NbSeCl3 [P2/c], F on Cl's site, site 4g at 0.16 0.18 0.54, in the growth that favours it most | r²SCAN+rVV10 with HSE06 band edges | formation energy E_f of the defect with charge 0 for a Fermi level at the top of the valence band: 0.40 eV
orthorhombic ScInTe3 [#36], V(Te) center, 4a site, fractional coordinates 0, 0.06, 0.75, growth limit where the defect forms most readily | r²SCAN+rVV10 with HSE06 band edges (remark: further charges may be stable) | formation energy E_f of the defect with charge +2 for a Fermi level at the top of the valence band: 1.44 eV | formation energy E_f of the defect with charge +1 for a Fermi level at the top of the valence band: 2.32 eV | formation energy E_f of the defect with charge 0 for a Fermi level at the top of the valence band: 1.52 eV